Computed values

1. α-quartz SiO2, Zr dopant on a Si site adjacent to F at an interstitial site, q = 0, S = 1/2, approximately C1 symmetry: PBEsol on HSE06 geometries total spin-up minus spin-down population of the F atoms 0.26 electrons, total spin-up minus spin-down population of the O atoms 0.76 electrons, total spin-up minus spin-down population of the Si atoms -0.01 electrons, total spin-up minus spin-down population of the Zr atoms -0.01 electrons
2. hafnon (HfSiO4), F dopant on an O site adjacent to a N dopant on an O site, spin-1/2 center with charge -1, near-Cs symmetry: PBEsol on HSE06 geometries (remark: this charge is never the stable one) total spin-up minus spin-down population of the F atoms 0.00 electrons, total spin-up minus spin-down population of the Hf atoms 0.08 electrons, total spin-up minus spin-down population of the N atoms 0.07 electrons, total spin-up minus spin-down population of the O atoms 0.35 electrons, total spin-up minus spin-down population of the Si atoms 0.50 electrons